DFT results

| compound | case | theory | remark | result |
|---|---|---|---|---|
| amorphous oxide with a metal composition of In:Ga:Zn = 5:1:6 | O atom (bonded to 1 In and 3 Zn; 3.09 Å from the defect) at interstitial H (charge -1; as a hydroxyl; nearest metals Zn at 2.3 Å, In at 2.5 Å, Ga at 2.8 Å, In at 3.0 Å and Zn at 3.2 Å) | r2SCAN | such values missed their lab check; a learned potential made the glass; it may ionize in a larger cell; metals trap two of the electrons, and in HSE06 such forms are almost never as stable as charge +1; includes a lasting rearrangement of the glass | oxygen-17 quadrupolar coupling C_Q 2.52 MHz; EFG asymmetry parameter η 0.69 |
| amorphous oxide with a metal composition of In:Ga:Zn = 1:3:6 | O atom (bonded to 4 Zn; 2.90 Å from the defect) at an O vacancy holding one H (charge +1; as H on metal; the missing O was bonded to 1 Ga and 2 Zn; nearest metals Zn at 1.8 Å, Ga at 1.8 Å, Ga at 2.8 Å, Zn at 2.9 Å and Zn at 3.4 Å) | r2SCAN | such values missed their lab check; a learned potential made the glass; the sign means little, as η is near 1 | oxygen-17 quadrupolar coupling C_Q -2.80 MHz; EFG asymmetry parameter η 0.92 |
| non-crystalline In-Ga oxide of metal composition In:Ga = 1:5 | O atom (bonded to 3 Ga at 1.89 to 1.94 Å), quenched sample no. 4, free of defects | HSE06 on r2SCAN geometries | such values missed their lab check; a learned potential made the glass | oxygen-17 quadrupolar coupling C_Q 5.06 MHz |
| non-crystalline Ga-Zn oxide of metal composition Ga:Zn = 2:1 | O atom (bonded to 2 Ga and 1 Zn; 2.77 Å from the defect) at an O vacancy holding two H (charge 0; as two H on metals; the missing O was bonded to 2 Ga and 1 Zn; nearest metals Ga at 2.0 Å, Zn at 2.0 Å, Ga at 2.3 Å, Ga at 3.2 Å and Ga at 3.2 Å) | r2SCAN | such values missed their lab check; a learned potential made the glass | oxygen-17 quadrupolar coupling C_Q 5.83 MHz; EFG asymmetry parameter η 0.74 |